DFT results

Q: What does transition-state theory on ωB97M-V//PBE0-D3(BJ) give for the gas-phase reaction Ga(iPr-amd) + H2O → Ga(OH) + HiPr-amd (iPr-amd: N,N'-diisopropylacetamidinato) (remark: not checked against measurements; the saddle lies below the separated products; the reactants first form a complex; the barrier from the reactants' complex may be much higher)?
A: The log10 of the pseudo-first-order rate coefficient (s⁻¹) at 200 °C under 100 Pa of the co-reactant is 2.8, the log10 of the pseudo-first-order rate coefficient (s⁻¹) at 300 °C under 100 Pa of the co-reactant is 2.6 and the log10 of the pseudo-first-order rate coefficient (s⁻¹) at 400 °C under 100 Pa of the co-reactant is 2.4.

Q: What does r2SCAN+rVV10//rev-vdW-DF2 give for SiI3OC(CH3)(CHC(CH3)(O)) adsorbed on Ni/Si-terminated NiSi(111) (remark: the same calculation in rev-vdW-DF2 missed its lab check on binding energies; a lower, chelated state may have been missed)?
A: The G_ads (harmonic), 10 Pa, 200 °C is -1.13 eV, the G_ads (harmonic), 10 Pa, 300 °C is -0.81 eV and the G_ads (harmonic), 10 Pa, 400 °C is -0.48 eV.